Calculated properties

Crystal & Symmetry & System & Functional & Result \\
\hline
Sr$_{4}$Ni$_{3}$P & Pmm2 & in the unit cell of Sr$_{4}$Pt$_{3}$P & PET-OMat-S (machine-learned potential) & shear modulus (VRH average) 14.68 GPa; VRH-averaged elastic modulus E 36.55 GPa; VRH Poisson's ratio 0.245; polycrystalline longitudinal sound velocity 3.204 km/s; aggregate shear-wave velocity V$_{S}$ 1.862 km/s; Debye temperature (elastic) 204.2 K \\
CaZnAsI & R-3m & - & SOGGA & electron effective mass m* 0.13 m_e \\